Calculated properties

When Ca₅Cd₂ (C2/c, No. 15) is calculated with MACE-MPA-0 (machine-learned potential) (remark: doubtful: it relaxed to a cell whose proportions differ from the given one's by over 8%; without LO-TO splitting), the highest-frequency Γ mode without LO–TO splitting is 162 1/cm.

When Ni2Cu3Pt3Al2 (Pm) is calculated with MACE-MPA-0 (machine-learned potential) (remark: without LO-TO splitting), the highest-frequency Γ mode without LO–TO splitting is 429 1/cm.

When Ba2CuBr6 (I4/mmm) is calculated with SevenNet-0 (machine-learned potential) (remark: without LO-TO splitting), the highest-frequency Γ mode without LO–TO splitting is 244 1/cm.

We ran GGA-PBEsol on AuCuPd₂Sn₄ (P3̄m1, No. 164) (remark: without LO-TO splitting) and found that its highest-frequency Γ mode without LO–TO splitting is 222 1/cm.

We ran PET-OMAD-S (machine-learned potential) on In4Al3P4Sb3 (R3m) (remark: without LO-TO splitting) and found that its highest-frequency Γ mode without LO–TO splitting is 426 1/cm.

When Ba2CaTaSe6 (C2/m) is calculated with SevenNet-0 (machine-learned potential) (remark: without LO-TO splitting), the highest-frequency Γ mode without LO–TO splitting is 226 1/cm.

When CoIrOs₄Si₂ (P4̄m2, No. 115) is calculated with DFT-LDA (remark: without LO-TO splitting), the highest-frequency Γ mode without LO–TO splitting is 281 1/cm.

When AlBN₂ (P4̄m2, No. 115) (+1.5% biaxial strain parallel to (110)) is calculated with GGA-PBEsol (remark: without LO-TO splitting), the highest-frequency Γ mode without LO–TO splitting is 1050 1/cm.

When InPd₄ (Imma, No. 74) is calculated with PET-OMat-S (machine-learned potential) (remark: without LO-TO splitting), the highest-frequency Γ mode without LO–TO splitting is 211 1/cm.

We ran PET-OMat-S (machine-learned potential) on Ti2TaMoGe2 (Pmc21) (remark: without LO-TO splitting) and found that its highest-frequency Γ mode without LO–TO splitting is 311 1/cm.

We ran PBEsol+SOC on Cd₂GeNa₂Sn (P6̄m2, No. 187) (remark: without LO-TO splitting) and found that its highest-frequency Γ mode without LO–TO splitting is 190 1/cm.

When Mg₃S₆Te₂Zn₅ (P3m1, No. 156) is calculated with GGA-PBEsol (remark: without LO-TO splitting), the highest-frequency Γ mode without LO–TO splitting is 386 1/cm.

When AlB₃P₄ (Amm2, No. 38) is calculated with PET-OMat-S (machine-learned potential) (remark: without LO-TO splitting), the highest-frequency Γ mode without LO–TO splitting is 727 1/cm.

When Fe7Al2 (P-3m1) is calculated with MEAM (force field) (remark: without LO-TO splitting), the highest-frequency Γ mode without LO–TO splitting is 348 1/cm.

We ran GGA-PBEsol on Ba₄O₉Ta₂ (P6₃/m, No. 176) (ε = +2.4% along [11̄00], all other strain components zero) (remark: without LO-TO splitting) and found that its highest-frequency Γ mode without LO–TO splitting is 773 1/cm.

When Ag2NiSn (P4/nmm) is calculated with PET-OMat-S (machine-learned potential) (remark: without LO-TO splitting), the highest-frequency Γ mode without LO–TO splitting is 186 1/cm.

When Zr3In2S6 (C2/m) is calculated with PET-OMAD-S (machine-learned potential) (remark: without LO-TO splitting), the highest-frequency Γ mode without LO–TO splitting is 330 1/cm.

We ran MACE-MPA-0 (machine-learned potential) on Cd₃Rh₂ (P3̄m1, No. 164) (remark: without LO-TO splitting) and found that its highest-frequency Γ mode without LO–TO splitting is 187 1/cm.

We ran GGA-PBEsol on Na2In2S3Te (C2) (remark: without LO-TO splitting) and found that its highest-frequency Γ mode without LO–TO splitting is 321 1/cm.

We ran SevenNet-l3i5 (machine-learned potential) on Cu2CoAl3 (P4/mmm) (remark: doubtful: it relaxed to a cell whose proportions differ from the given one's by over 8%; without LO-TO splitting) and found that its highest-frequency Γ mode without LO–TO splitting is 321 1/cm.

We ran HSE06 hybrid DFT on B2 MoW (Pm3̄m, No. 221) (remark: without LO-TO splitting) and found that its highest-frequency Γ mode without LO–TO splitting is 189 1/cm.

When AsLaPRu₂ (I4mm, No. 107) is calculated with GGA-PBEsol (remark: without LO-TO splitting), the highest-frequency Γ mode without LO–TO splitting is 356 1/cm.

When Pd₅SeY (P4/mmm, No. 123) is calculated with GGA-PBEsol (remark: without LO-TO splitting), the highest-frequency Γ mode without LO–TO splitting is 206 1/cm.

When WGe4C5 (R3m) is calculated with PET-OMAD-S (machine-learned potential) (remark: without LO-TO splitting), the highest-frequency Γ mode without LO–TO splitting is 762 1/cm.